Computed values

According to EV93, a neutral Li-on-Y antisite in LiYS2 (I41/amd) (32-atom cell) (remark: doubtful: the moment doesn't fit the electron count, so bands are partly filled on this k-mesh) has a net spin moment of the cell of 0.960 μB and a largest spin moment on one atom of 0.085 μB. According to DFT-LDA, antimony substituting for carbon in CuBC<sub>4</sub>N<sub>4</sub> (P-43m, No. 215) (sublattice concentration 1/16) (remark: doubtful) has a net spin moment of the cell of 0.335 μB and a largest spin moment on one atom of 0.032 μB. According to TASK, lithium substituting for tantalum in M-YTaO<sub>4</sub> (C2/c, No. 15) (sublattice concentration 1/8) has a net spin moment of the cell of 3.99 μB and a largest spin moment on one atom of 0.754 μB. According to DFT-LDA, In substituting for Se (site 1 of 2) in SeS2 (P1) (1 in 12) (remark: doubtful) has a net spin moment of the cell of 0.489 μB and a largest spin moment on one atom of 0.049 μB. According to GGA-PBEsol, Ge substituting for Al (site 1 of 2) in InAl2P3 (R3) (1 in 16) (remark: doubtful) has a net spin moment of the cell of 0.243 μB and a largest spin moment on one atom of 0.029 μB. According to rVV10, a neutral iodine-on-magnesium antisite defect in Mg<sub>2</sub>VI<sub>6</sub> (P-31m, No. 162) (supercell of 27 atoms) (remark: doubtful: the moment doesn't fit the electron count, so bands are partly filled on this k-mesh) has a net spin moment of the cell of 9 μB and a largest spin moment on one atom of 2.664 μB. At the r2SCAN+D4 level, a neutral carbon-on-nitrogen antisite defect in AgNCO (R-3, No. 148) (supercell of 24 atoms) shows a net spin moment of the cell of 1 μB and a largest spin moment on one atom of 0.192 μB. According to r2SCAN+D3(BJ), germanium substituting for arsenic (6-fold site) in CuAs<sub>3</sub>O<sub>8</sub> (C2/m, No. 12) (sublattice concentration 1/12) has a net spin moment of the cell of 1.074 μB and a largest spin moment on one atom of 0.252 μB. At the r²SCAN level, a neutral Na vacancy (site 3 of 4) in Na4CoO4 (P-1) (36-atom cell) (remark: not the ground state) shows a net spin moment of the cell of 19 μB and a largest spin moment on one atom of 3.071 μB. According to r²SCAN, lead substituting for aluminum (site 3 of 5) in Ga<sub>2</sub>Al<sub>5</sub>Sb<sub>7</sub> (R3m, No. 160) (6.67% Pb-doped) (remark: doubtful) has a net spin moment of the cell of 0.250 μB and a largest spin moment on one atom of 0.025 μB. At the GGA-PBEsol level, zinc substituting for gallium (6-fold site) in Ca<sub>2</sub>Ga<sub>2</sub>O<sub>5</sub> (Ima2, No. 46) (sublattice concentration 1/8) (remark: doubtful: the moment doesn't fit the electron count, so bands are partly filled on this k-mesh) shows a net spin moment of the cell of 0.551 μB and a largest spin moment on one atom of 0.079 μB. At the rVV10 level, a neutral Se vacancy (next to 3 Zr) in LiZrMn2Se6 (P-3m1) (30-atom cell) (remark: doubtful) shows a net spin moment of the cell of 21.34 μB.